Simulation summary

Calculations on triclinic CsH₂TeCl₈ in P-1 with r²SCAN+rVV10 yield an electronic density of states N(EF) with SO coupling of 0.70 per eV per atom.
Calculations on orthorhombic Ca₃Zn₂Sn in Cmmm with r2SCAN meta-GGA yield an electronic density of states N(EF) with SO coupling of 0.54 per eV per atom.
Calculations on tetragonal SrW₂Si₂C in P4/mmm with r2SCAN meta-GGA yield an electronic density of states N(EF) with SO coupling of 0.43 per eV per atom.
With r2SCAN meta-GGA, we obtain for orthorhombic SrMgPt in Pnma an electronic density of states N(EF) with SO coupling of 0.31 per eV per atom.